Simulation summary

Pd3FePt4 [P4/mmm] was studied in DFT (LDA), where its magnetic moment equals 0.4 μB/atom. AsC₂Mn₄Sn [P6̄m2] was studied in PET-OMat-S (machine-learned potential) (remark: not the ground state), where its lowest optical phonon at the zone centre (negative if imaginary) equals 71.22 cm⁻¹.